Simulation summary

## KBiTi2O6 [I4mm]
DFT-r2SCAN results
average volume per atom: 13 Å3/atom

## SrGaSbO [R3m]
DFT-r2SCAN results
average volume per atom: 24 Å3/atom

## LuRh3 [Pm-3m]
DFT-r2SCAN results
average volume per atom: 16 Å3/atom

## KCu3Se2 [P-3m1]
r2SCAN+rVV10 results
average volume per atom: 24 Å3/atom

## tetragonal CsTcO4
DFT-r2SCAN results
average volume per atom: 21 Å3/atom

## HfO(ClO2)2 [C2221]
DFT-r2SCAN results
average volume per atom: 18 Å3/atom

## ThHg [P4/mmm]
DFT-r2SCAN results
average volume per atom: 27 Å3/atom

## Li6Ca5In4Cl20 [P-3]
r2SCAN+rVV10 results
average volume per atom: 26 Å3/atom